DFT results

Calculations on an N atom (bonded to 5 Ta at 2.18 to 2.29 Å; 3.2 Å from the defect's centre; in the electrode's outer plane) at N on O's site (2.1 Å into the amorphous HfO2 from the electrode's outer plane) in a stack of amorphous HfO<sub>2</sub> layer between (001)-oriented TaN electrodes with an additional 4.8 oxygen atoms per square nanometre with r2SCAN ΔSCF (remark: atoms' shifts narrowly missed their lab check; one small model of the interface; the stack has a lower, rebuilt form; includes a wider rearrangement of the stack) yield an E<sub>B</sub>(N 1s, with defect) − E<sub>B</sub>(N 1s, same atom without defect) of 0.46 eV. With PBEsol ΔSCF on r2SCAN+rVV10 geometries, we obtain for an N atom (in C5H16NSi, which has no bond to the surface; bonded to H, 2 C and Si; donating an H bond to O) of reacted SiMe3(NMe2) (turned into C5H16NSi (with H from the slab, with no bond to the surface)) on GaN(0001) with OH (θ = 3/4) and H<sub>2</sub>O (θ = 1/4) coadsorbed on separate top-layer Ga atoms (surface coverage 0.95 nm⁻²) (remark: not checked against measurements; the slab has an unscreened polarization field; the surface is metastable, as it has a lower form; other products may be lower) a ΔBE(N 1s) vs. N bonded to 2 C and 1 Si in Me3SiNMe2(g) of 2.33 eV. Calculations on an N atom (in C6H17HfN2O; bonded to 2 C and Hf) of the adsorbed product of the step O-Hf(NEtMe)3* + H2O → O-Hf(NEtMe)2(OH)* + HNEtMe (earlier: Hf(NEtMe)4 binds at O-H and loses NEtMe as HNEtMe) on amorphous InGaZnO<sub>4</sub> with a surface OH density of 6.9 nm⁻² (surface coverage 0.86 nm⁻²) with r2SCAN ΔSCF on r2SCAN+rVV10 geometries (remark: not checked against measurements; one small patch, and a learned potential made the glass; the surface is metastable, as it has a lower form; the product may have lower forms) yield a XPS chemical shift of N 1s referenced to N bonded to 2 C and one Hf in TEMAHf vapor of -1.00 eV, an initial-state N 1s binding energy shift with respect to N bound to 2 C and Hf in gaseous TEMAH of -0.26 eV and a final-state component of ΔBE(N 1s) vs. N bound to 2 C and Hf in Hf(NEtMe)4(g) of -0.74 eV. With PBEsol ΔSCF on r2SCAN+rVV10 geometries, we obtain for an N atom (bonded to C and Ta, and to Ir of the surface) of intact adsorbed Ta(NtBu)(NEt2)3 on bare Ir(111) surface (surface coverage 0.63 nm⁻²) (remark: not checked against measurements) a core-level N 1s binding-energy shift (relative to N bonded to C and Ta in gaseous Ta(NtBu)(NEt2)3, after adding the adsorbate-free surface's work function) of 0.99 eV. With PBEsol ΔSCF on HSE06 geometries, we obtain for an N atom (bonded to 4 Ga at 1.98 to 2.15 Å and 1 Al at 2.21 Å; 4.9 Å from the defect's centre; 1.4 Å into the GaN from the interface at the Ga face (0001) of GaN) at an N vacancy (charge +3; 3.5 Å into the Al0.25Ga0.75N from the interface at the Ga face (0001) of GaN) in a stack of pseudomorphic Al<sub>0.25</sub>Ga<sub>0.75</sub>N layer on a GaN(0001) substrate (remark: atoms' shifts narrowly missed their lab check; one small model of the interface; the alloy is an ordered stand-in) an E<sub>B</sub>(N 1s, with defect) − E<sub>B</sub>(N 1s, same atom without defect) of 1.11 eV, a N 1s core-level shift in the initial-state approximation, with respect to the same atom in the absence of the defect of 1.24 eV and a ΔE<sub>B</sub>^final(N 1s), screening term only, vs. the same atom without the defect of -0.13 eV. Calculations on the nitrogen–hafnium complex (N<sub>O</sub>–Hf<sub>Ga</sub>) in β-gallia (charge 0, on the O site with 4 Ga at 1.87 to 2.07 Å and the Ga site with 6 O at 1.94 to 2.07 Å, atom: N with 3 Ga at 1.86 to 2.00 Å and 1 Hf at 2.10 Å, part of the defect) with r2SCAN ΔSCF (remark: such values missed their lab check) yield a ΔE<sub>B</sub>(N 1s) relative to N_O (q = -1) of 0.41 eV, an initial-state N 1s binding-energy shift with respect to the N_O defect with charge -1 of 0.37 eV and a final-state relaxation contribution to the N 1s BE shift (reference: N on the O sublattice at charge -1) of 0.04 eV. With r2SCAN ΔSCF on HSE06 geometries, we obtain for an N atom (bonded to 3 Si at 1.85 to 1.87 Å and 1 Se at 1.93 Å; bonded to the added Se; 3.4 Å into the amorphous Si3N4 from the interface) at an N dangling bond (backed by two Si) with Se in place of the N (charge +2; 5.3 Å into the amorphous Si3N4 from the interface) in a stack of Si<sub>3</sub>N<sub>4</sub> capped with SiO<sub>2</sub> (remark: atoms' shifts narrowly missed their lab check; one small model of the interface) an E<sub>B</sub>(N 1s, with defect) − E<sub>B</sub>(N 1s, same atom without defect) of 2.32 eV. Calculations on the titanium–magnesium complex (Ti<sub>Al</sub>–Mg<sub>Al</sub>) in aluminium nitride (charge 0, atom: N with 1 Ti at 1.87 Å, 2 Al at 1.88 Å and 1 Mg at 2.07 Å, 1.9 Å from the defect) with PBEsol ΔSCF on r2SCAN geometries (remark: such values missed their lab check) yield a N 1s core-level shift relative to the perfect crystal of -0.10 eV. With r2SCAN ΔSCF on r2SCAN+rVV10 geometries, we obtain for an N atom (in C8H20N2Si; bonded to 2 C and Si, and to Mo of the surface) of reacted SiH2(NEt2)2 (split into C8H21N2Si (on Mo) and H (on Mo)) on bare Mo(110) (coverage 0.65 per nm²) (remark: not checked against measurements; other products may be lower) a core-level N 1s binding-energy shift (relative to N bonded to 2 C and Si in gaseous SiH2(NEt2)2, after adding the adsorbate-free surface's work function) of -0.16 eV, an initial-state part of the N 1s shift (relative to N bonded to 2 C and Si in gaseous SiH2(NEt2)2, after adding the adsorbate-free surface's work function) of 2.60 eV and a final-state (screening) part of the N 1s shift (relative to N bonded to 2 C and Si in gaseous SiH2(NEt2)2, after adding the adsorbate-free surface's work function) of -2.76 eV. Calculations on an N atom (bonded to C and W) of intact adsorbed W(NtBu)2(NMe2)2 on bare NiSi(010), in the setting Pnma, whose b is the shortest axis (coverage 0.44 per nm²) with r2SCAN ΔSCF on r2SCAN+rVV10 geometries (remark: not checked against measurements; the thin slab distorts; the surface is metastable, as it has a lower form; partly dissociated, with a bond stretched by over 18%) yield a core-level N 1s binding-energy shift (relative to N bonded to C and W in gaseous W(NtBu)2(NMe2)2, after adding the adsorbate-free surface's work function) of 0.01 eV, an initial-state part of the N 1s shift (relative to N bonded to C and W in gaseous W(NtBu)2(NMe2)2, after adding the adsorbate-free surface's work function) of 2.25 eV and a final-state (screening) part of the N 1s shift (relative to N bonded to C and W in gaseous W(NtBu)2(NMe2)2, after adding the adsorbate-free surface's work function) of -2.24 eV. Calculations on the nitrogen–indium complex (N<sub>Se</sub>–In<sub>Zn</sub>) in zinc monoselenide (charge 0, atom: N with 3 Zn at 1.99 Å and 1 In at 2.12 Å, part of the defect) with r2SCAN ΔSCF (remark: such values missed their lab check) yield a ΔE<sub>B</sub>(N 1s) relative to N_Se (q = -1) of 0.66 eV, an initial-state N 1s binding-energy shift with respect to the N_Se defect with charge -1 of 0.76 eV and a final-state relaxation contribution to the N 1s BE shift (reference: N on the Se sublattice at charge -1) of -0.10 eV. Calculations on an N atom (in C12H33N4Ti; bonded to 2 C and Ti; N-C 1.45 to 1.46 Å, N-Ti 1.90 Å; one of 2 alike) of reacted Ti(NEtMe)4 (turned into C12H33N4Ti (with H from the slab, on O)) on α-cristobalite SiO<sub>2</sub>(101) surface with 4.9 single silanol groups per nm² (surface coverage 0.61 nm⁻²) with PBEsol ΔSCF on r2SCAN+rVV10 geometries (remark: not checked against measurements; other products may be lower) yield a core-level N 1s binding-energy shift (relative to N bonded to 2 C and Ti in gaseous Ti(NEtMe)4) of 0.26 eV. With RPBE ΔSCF on r2SCAN+rVV10 geometries, we obtain for an N atom (in C8H24N4Ta; bonded to 2 C and Ta, and to Ru of the surface; N-C 1.46 Å, N-Ta 2.32 Å, N-surface Ru 2.15 Å) of reacted Ta(NMe2)5 (split into C8H24N4Ta (on Ru) and C2H6N (on Ru)) on bare Ru(0001) surface (surface coverage 0.99 nm⁻²) (remark: not checked against measurements; other products may be lower) a core-level N 1s binding-energy shift (relative to N bonded to 2 C and Ta in gaseous Ta(NMe2)5, a mean over 5 such atoms, after adding the adsorbate-free surface's work function) of 0.56 eV. With RPBE ΔSCF on r2SCAN+rVV10 geometries, we obtain for an N atom (in NH2; bonded to 2 H, and to 2 Ni of the surface; one of 2 alike) of the adsorbed product of the step N2H4 → NH2* + NH2* (N2H4 dissociates at its N-N bond) on bare Ni(111) surface (surface coverage 1.20 nm⁻²) (remark: not checked against measurements; the product may have lower forms) a N 1s binding energy shift with respect to N bound to 2 H and another N in gaseous N<sub>2</sub>H<sub>4</sub> (adsorbate-free surface's work function added) of -3.14 eV. With r2SCAN ΔSCF on HSE06 geometries, we obtain for an N atom (bonded to 4 Ga at 1.91 to 2.00 Å; 2.0 Å from the defect's centre; 1.5 Å into the GaN from the interface at the Ga face (0001) of GaN) at a Ga dangling bond (backed by three N) (charge 0; spin moment 1 μB; 0.7 Å into the GaN from the interface at the Ga face (0001) of GaN) in a stack of HfO<sub>2</sub>/GaN(0001) (remark: atoms' shifts narrowly missed their lab check; one small model of the interface; the mean of any spin-split line) a N 1s XPS chemical shift relative to the average binding energy inside defect-free GaN of -0.05 eV. Calculations on an N atom (bonded to 1 H at 1.02 Å and 2 Si at 1.67 to 1.72 Å; 5.7 Å from the defect's centre; 1.5 Å into the amorphous Si3N4 from the interface) at an N vacancy (charge -1; 1.2 Å into the amorphous Si3N4 from the interface) in a stack of Si3N4 on Si(111) with r2SCAN ΔSCF on HSE06 geometries (remark: atoms' shifts narrowly missed their lab check; one small model of the interface) yield an E<sub>B</sub>(N 1s, with defect) − E<sub>B</sub>(N 1s, same atom without defect) of -0.30 eV. Calculations on an N atom (bonded to 2 Al at 1.88 to 1.97 Å, 1 Si at 1.93 Å and 1 Ga at 2.12 Å; 3.3 Å from the defect's centre; 0.4 Å into the Al0.25Ga0.75N from the interface at the N face (000-1) of Al0.25Ga0.75N) at an N vacancy (charge +1; 3.3 Å into the Al0.25Ga0.75N from the interface at the N face (000-1) of Al0.25Ga0.75N) in a stack of Si3N4 on the polar faces of Al0.25Ga0.75N with PBEsol ΔSCF on HSE06 geometries (remark: atoms' shifts narrowly missed their lab check; one small model of the interface) yield a N 1s XPS chemical shift relative to the average binding energy inside defect-free Al<sub>0.25</sub>Ga<sub>0.75</sub>N of 0.91 eV, an initial-state component of the N 1s binding-energy shift, referenced to the average peak position inside the pristine Al<sub>0.25</sub>Ga<sub>0.75</sub>N of 0.96 eV and a screening contribution to the N 1s core-level shift, referenced to the average inside the Al<sub>0.25</sub>Ga<sub>0.75</sub>N without the defect of -0.05 eV. With r2SCAN ΔSCF on HSE06 geometries, we obtain for an N atom (bonded to 3 Ga at 1.84 to 1.86 Å; 0.0 Å from the defect's centre; 0.8 Å into the GaN from the interface at the N face (000-1) of GaN) at an N dangling bond (backed by three Ga) (charge -1; 0.8 Å into the GaN from the interface at the N face (000-1) of GaN) in a stack of Si<sub>3</sub>N<sub>4</sub>/GaN structure with polar interfaces (remark: atoms' shifts narrowly missed their lab check; one small model of the interface) an E<sub>B</sub>(N 1s, with defect) − E<sub>B</sub>(N 1s, same atom without defect) of -2.60 eV. Calculations on an N atom (in C8H24N4Ta; bonded to 2 C and Ta; N-C 1.44 to 1.45 Å, N-Ta 2.04 Å; one of 2 alike) of reacted Ta(NMe2)5 (split into C8H24FN4Ta (with F from the slab, with no bond to the surface) and C2H6N (on Si)) on Si(100)-(2×1):F with F–Si–Si–F dimers (surface coverage 0.85 nm⁻²) with HSE06 ΔSCF on r2SCAN+rVV10 geometries (remark: not checked against measurements; other products may be lower) yield a N 1s core-level shift referenced to N with 2 C neighbours and one Ta neighbour in Ta(NMe2)5 vapour, averaged over 5 such atoms of 0.23 eV. With PBEsol ΔSCF on r2SCAN+rVV10 geometries, we obtain for an N atom (in C12H29N3Ta; bonded to 2 C and Ta, and to Zr of the surface) of the adsorbed product of the step O-H* + Ta(NtBu)(NEt2)3 → O-Ta(NtBu)(NEt2)2* + HNEt2 on hydroxylated monoclinic ZrO2(001), with 7.5 bridging OH per nm² (coverage 0.93 per nm²) (remark: not checked against measurements; the product may have lower forms) a ΔBE N 1s (ref. N bonded to 2 C and Ta in gaseous Ta(NtBu)(NEt2)3) of -0.31 eV. Calculations on an N atom (bonded to 2 H and C, and to Al of the surface) of intact adsorbed aniline on bare amorphous Al2O3 (coverage 0.90 per nm²) with r2SCAN ΔSCF on r2SCAN+rVV10 geometries (remark: not checked against measurements; one small patch, and a learned potential made the glass) yield a ΔE<sub>B</sub>(N 1s) relative to N bound to 2 H and C in aniline vapor of 1.96 eV, an initial-state part of the N 1s shift (relative to N bonded to 2 H and C in gaseous aniline) of 2.71 eV and a final-state (screening) part of the N 1s shift (relative to N bonded to 2 H and C in gaseous aniline) of -0.75 eV. Calculations on an N atom (bonded to 3 H, and to Hf of the surface; donating an H bond to O) of intact adsorbed NH3 on fluorinated (001) surface of monoclinic HfO<sub>2</sub> with a bridging F coverage of 7.6 nm⁻² (surface coverage 0.95 nm⁻²) with PBEsol ΔSCF on r2SCAN+rVV10 geometries (remark: not checked against measurements; one of several forms of this termination; the surface is metastable, as it has a lower form) yield a N 1s BE shift from N with 3 bonded H neighbors in NH<sub>3</sub> vapor of 0.66 eV. With RPBE ΔSCF on r2SCAN+rVV10 geometries, we obtain for an N atom (bonded to 2 C and Hf; one of 2 alike) of intact adsorbed Hf(NMe2)4 on bare Pd(111) surface (surface coverage 0.95 nm⁻²) (remark: not checked against measurements) a N 1s CLS (reference: N bonded to 2 C and Hf in gaseous Hf(NMe2)4, adsorbate-free surface WF added) of -0.30 eV. With PBEsol ΔSCF on r2SCAN geometries, we obtain for the nitrogen–nitrogen complex (N<sub>B</sub>–N<sub>B</sub>) in hexagonal boron nitride (at the measured lattice, charge 0, atom: N with 3 N at 1.46 to 1.52 Å, part of the defect) (remark: such values missed their lab check) a N 1s core-level shift relative to the perfect crystal of 3.51 eV. Calculations on an N atom (bonded to H and 2 C, and to Ge of the surface) of intact adsorbed HNMe2 on bare Ge(100) in the p(2×2) buckled-dimer reconstruction (surface coverage 0.78 nm⁻²) with PBEsol ΔSCF on r2SCAN+rVV10 geometries (remark: not checked against measurements) yield a N 1s CLS vs. N bonded to H and 2 C in gas-phase HNMe2 of 0.70 eV. With PBEsol ΔSCF on r2SCAN+rVV10 geometries, we obtain for an N atom (in N2; bonded to N, and to Pt of the surface) of reacted N2O (split into N2 (on Pt) and O (on Pt)) on bare Pt(111) surface (surface coverage 0.94 nm⁻²) (remark: not checked against measurements; other products may be lower) a N 1s XPS BE shift (ref. N bonded to N in N<sub>2</sub>O gas, adsorbate-free surface WF added) of -1.91 eV. Calculations on an N atom (bonded to 2 C and Hf, and to Si of the surface; one of 3 alike) of intact adsorbed HfCp(NMe2)3 on CoSi<sub>2</sub>(111) without adsorbates, its outer trilayer consisting of one Co plane between two Si planes (surface coverage 0.91 nm⁻²) with RPBE ΔSCF on r2SCAN+rVV10 geometries (remark: not checked against measurements; partly dissociated, with a bond stretched by over 18%) yield a core-level N 1s binding-energy shift (relative to N bonded to 2 C and Hf in gaseous HfCp(NMe2)3, a mean over 3 such atoms, after adding the adsorbate-free surface's work function) of 1.20 eV. With r2SCAN ΔSCF on r2SCAN+rVV10 geometries, we obtain for an N atom (bonded to 2 C and Zr, and to Rh of the surface; one of 3 alike) of intact adsorbed ZrCp(NMe2)3 on bare Rh(111) surface (surface coverage 1.01 nm⁻²) (remark: not checked against measurements) a core-level N 1s binding-energy shift (relative to N bonded to 2 C and Zr in gaseous ZrCp(NMe2)3, a mean over 3 such atoms, after adding the adsorbate-free surface's work function) of 1.08 eV, an initial-state part of the N 1s shift (relative to N bonded to 2 C and Zr in gaseous ZrCp(NMe2)3, a mean over 3 such atoms, after adding the adsorbate-free surface's work function) of 3.36 eV and a final-state (screening) part of the N 1s shift (relative to N bonded to 2 C and Zr in gaseous ZrCp(NMe2)3, a mean over 3 such atoms, after adding the adsorbate-free surface's work function) of -2.28 eV. Calculations on an N atom (bonded to 2 C and W, and to Ti of the surface) of intact adsorbed W(NtBu)2(NMe2)2 on pristine (001) facet of C54-type TiSi<sub>2</sub> (surface coverage 0.64 nm⁻²) with RPBE ΔSCF on r2SCAN+rVV10 geometries (remark: not checked against measurements; the thin slab distorts; the surface is metastable, as it has a lower form; partly dissociated, with a bond stretched by over 18%; a bond of the surface opens) yield a core-level N 1s binding-energy shift (relative to N bonded to 2 C and W in gaseous W(NtBu)2(NMe2)2, after adding the adsorbate-free surface's work function) of -1.62 eV. With PBEsol ΔSCF on r2SCAN+rVV10 geometries, we obtain for an N atom (in C6H18HfN3; bonded to 2 C and Hf, and to Zn of the surface; one of 2 alike) of the adsorbed product of the step O-H* + Hf(NMe2)4 → O-Hf(NMe2)3* + HNMe2 on (0001)-oriented wurtzite-phase ZnO, surface-hydroxylated to 5.6 bridging OH groups/nm² (surface coverage 0.92 nm⁻²) (remark: not checked against measurements; the slab has an unscreened polarization field; the product may have lower forms) a N 1s BE shift from N attached to 2 C and one Hf in TDMAHf vapor of -1.78 eV.